Crystal, Case, Theory, Remark, C_Q(¹⁷O) [MHz]
low-density amorphous InGaZnO4 (5.24 g/cm³), "O atom (bonded to 1 In and 2 Ga at 1.86 to 2.25 Å), no defects, quench #6", LAK on r²SCAN geometries, such values missed their lab check; a learned potential made the glass, 5.35